Computed values

a near-interface F-decorated C_Si defect in the polar-face SiO₂/4H-SiC stack (5.8 Å deep in 4H-SiC, interface 1, Si-face (0001) 4H-SiC/SiO₂) was studied in r2SCAN (remark: one site in one model; the same calculation in HSE06 missed its lab check), where its position of the +1/-1 charge transition level relative to the valence-band maximum of 4H-SiC equals 1.38 eV.